Crystal  Space group  Theory  Result
cubic PtSb2  No. 225  WC  density of states within about 0.2 eV of the Fermi energy 0.339 states/eV per atom
rhombohedral CaRuCu2  No. 160  HISS  density of states within about 0.2 eV of the Fermi energy 0.331 states/eV per atom; mean magnitude of the group velocity on the Fermi surface 5.476 10⁵ m/s